compound & space group & system & method & cell volume per atom [A^3/atom] \\
\hline
TaNb$_6$WC$_4$ & P3m1 & biaxial ε$_∥$ = +1%, (0001) plane & r²SCAN & 14 \\